{"formula": "CdAl2SeTe3", "sg": "P1", "xc": "MACE-MPA-0 (machine-learned potential)", "wavenumber of the lowest-lying optical phonon at the Brillouin zone centre (negative if imaginary) [cm-1]": 51.75}